Calculated properties

- H4SiO4 molecule in water, singlet, protonated at O ×4; ligand, in any protonation state: silicate: B3LYP-D4/C-PCM with 12 explicit outer waters mean count of donated hydrogen bonds to outer-sphere water 4, mean number of H-bonds accepted by the solute from the outer waters 5
- aqueous C4H14N3⁺ ion, singlet, protonated at amine N; ligand, in any protonation state: diethylenetriamine: B3LYP-D4/C-PCM with 12 explicit outer waters mean count of donated hydrogen bonds to outer-sphere water 2.3, mean number of H-bonds accepted by the solute from the outer waters 2